Calculated properties

CuSn2 (Fm-3m) was studied in GGA-PBEsol, where its Drude plasma energy ħω_p averaged over directions equals 8.846 eV and its direction-averaged resistivity scaling figure of merit (ρ_0λ) equals 8.220 10⁻¹⁶ Ω m². BaSrZn2SiGa (P3m1) was studied in r²SCAN (remark: doubtful), where its Drude plasma energy ħω_p averaged over directions equals 3.418 eV, its Drude ħω_p (ab-plane component) equals 4.155 eV, its Drude plasma energy ħω_p along the c axis equals 0.712 eV and its c-axis resistivity scaling figure of merit (ρ_0λ) equals 114.2 10⁻¹⁶ Ω m². Within r²SCAN, La3YO (Pm-3m) (on the lattice of La3InO) is found to have a Drude plasma energy ħω_p averaged over directions of 4.229 eV and a direction-averaged resistivity scaling figure of merit (ρ_0λ) of 14.14 10⁻¹⁶ Ω m². BaZn2As2 (P4/mmm) was studied in r²SCAN, where its Drude plasma energy ħω_p averaged over directions equals 4.544 eV, its Drude ħω_p (ab-plane component) equals 3.054 eV, its Drude plasma energy ħω_p along the c axis equals 6.579 eV, its direction-averaged resistivity scaling figure of merit (ρ_0λ) equals 21.74 10⁻¹⁶ Ω m², its ρλ perpendicular to the c-axis equals 37.19 10⁻¹⁶ Ω m² and its c-axis resistivity scaling figure of merit (ρ_0λ) equals 11.88 10⁻¹⁶ Ω m². Within r²SCAN, MgIn2 (P-62m) is found to have a Drude plasma energy ħω_p averaged over directions of 8.544 eV, a Drude ħω_p (ab-plane component) of 8.618 eV, a Drude plasma energy ħω_p along the c axis of 8.394 eV, a direction-averaged resistivity scaling figure of merit (ρ_0λ) of 8.887 10⁻¹⁶ Ω m², a ρλ perpendicular to the c-axis of 8.852 10⁻¹⁶ Ω m² and a c-axis resistivity scaling figure of merit (ρ_0λ) of 8.958 10⁻¹⁶ Ω m². Cd3Sn (P4/mmm) (on the lattice of In3Sn) was studied in GGA-PBEsol, where its Drude plasma energy ħω_p averaged over directions equals 8.822 eV, its Drude ħω_p (ab-plane component) equals 8.829 eV, its Drude plasma energy ħω_p along the c axis equals 8.807 eV, its direction-averaged resistivity scaling figure of merit (ρ_0λ) equals 8.276 10⁻¹⁶ Ω m², its ρλ perpendicular to the c-axis equals 8.266 10⁻¹⁶ Ω m² and its c-axis resistivity scaling figure of merit (ρ_0λ) equals 8.297 10⁻¹⁶ Ω m². Mg2CuSn (P4/mmm) was studied in r²SCAN, where its Drude plasma energy ħω_p averaged over directions equals 8.741 eV, its Drude ħω_p (ab-plane component) equals 8.966 eV, its Drude plasma energy ħω_p along the c axis equals 8.271 eV, its direction-averaged resistivity scaling figure of merit (ρ_0λ) equals 8.815 10⁻¹⁶ Ω m², its ρλ perpendicular to the c-axis equals 8.528 10⁻¹⁶ Ω m² and its c-axis resistivity scaling figure of merit (ρ_0λ) equals 9.453 10⁻¹⁶ Ω m². Sc3Rh2Pt (P4/mmm) was studied in r²SCAN, where its Drude plasma energy ħω_p averaged over directions equals 5.392 eV, its Drude ħω_p (ab-plane component) equals 4.841 eV, its Drude plasma energy ħω_p along the c axis equals 6.353 eV, its direction-averaged resistivity scaling figure of merit (ρ_0λ) equals 11.54 10⁻¹⁶ Ω m², its ρλ perpendicular to the c-axis equals 13.71 10⁻¹⁶ Ω m² and its c-axis resistivity scaling figure of merit (ρ_0λ) equals 8.771 10⁻¹⁶ Ω m². Within r²SCAN, Ru2Rh (C2/c) (remark: doubtful) is found to have a Drude plasma energy ħω_p averaged over directions of 6.333 eV. Within GGA-PBEsol, Au2Pd2In (C2/m) (on the lattice of Au2Cu2In) (remark: doubtful) is found to have a Drude plasma energy ħω_p averaged over directions of 7.616 eV. Within r²SCAN, Sc3Pd2Ga (P4/mmm) is found to have a Drude plasma energy ħω_p averaged over directions of 4.544 eV, a Drude ħω_p (ab-plane component) of 5.078 eV, a Drude plasma energy ħω_p along the c axis of 3.221 eV, a direction-averaged resistivity scaling figure of merit (ρ_0λ) of 12.85 10⁻¹⁶ Ω m², a ρλ perpendicular to the c-axis of 10.47 10⁻¹⁶ Ω m² and a c-axis resistivity scaling figure of merit (ρ_0λ) of 23.56 10⁻¹⁶ Ω m². RhPd2In3 (P4/mmm) was studied in GGA-PBEsol, where its Drude plasma energy ħω_p averaged over directions equals 6.009 eV, its Drude ħω_p (ab-plane component) equals 6.068 eV, its Drude plasma energy ħω_p along the c axis equals 5.891 eV, its direction-averaged resistivity scaling figure of merit (ρ_0λ) equals 10.78 10⁻¹⁶ Ω m², its ρλ perpendicular to the c-axis equals 10.10 10⁻¹⁶ Ω m² and its c-axis resistivity scaling figure of merit (ρ_0λ) equals 12.47 10⁻¹⁶ Ω m². Within GGA-PBEsol, ZrNbAl4 (F-43m) is found to have a Drude plasma energy ħω_p averaged over directions of 3.846 eV, a direction-averaged resistivity scaling figure of merit (ρ_0λ) of 17.67 10⁻¹⁶ Ω m², a Hill-averaged Poisson ratio of 0.209, an isotropic aggregate V_P of 7.287 km/s, a transverse elastic wave velocity in the polycrystal of 4.417 km/s and an elastic Debye temperature θ_D of 571.7 K. In2GaNSb2 (P3m1) (+1.5% biaxial strain in the (11-20) plane) was studied in r²SCAN, where its Drude plasma energy ħω_p averaged over directions equals 1.993 eV, its direction-averaged resistivity scaling figure of merit (ρ_0λ) equals 70.67 10⁻¹⁶ Ω m², its strain energy per atom equals 3.296 meV atom⁻¹ and its direction-averaged in-plane stress σ_ip (positive for tension) equals 1.360 GPa. Within GGA-PBEsol, LaNiGa (P4/nmm) is found to have a Drude plasma energy ħω_p averaged over directions of 3.488 eV, a Drude ħω_p (ab-plane component) of 3.539 eV, a Drude plasma energy ħω_p along the c axis of 3.384 eV, a direction-averaged resistivity scaling figure of merit (ρ_0λ) of 17.52 10⁻¹⁶ Ω m², a ρλ perpendicular to the c-axis of 16.09 10⁻¹⁶ Ω m² and a c-axis resistivity scaling figure of merit (ρ_0λ) of 21.28 10⁻¹⁶ Ω m². Within r²SCAN, MgZrRuCu (P4mm) is found to have a Drude plasma energy ħω_p averaged over directions of 4.462 eV, a Drude ħω_p (ab-plane component) of 4.298 eV, a Drude plasma energy ħω_p along the c axis of 4.772 eV, a direction-averaged resistivity scaling figure of merit (ρ_0λ) of 12.11 10⁻¹⁶ Ω m², a ρλ perpendicular to the c-axis of 12.83 10⁻¹⁶ Ω m² and a c-axis resistivity scaling figure of merit (ρ_0λ) of 10.88 10⁻¹⁶ Ω m².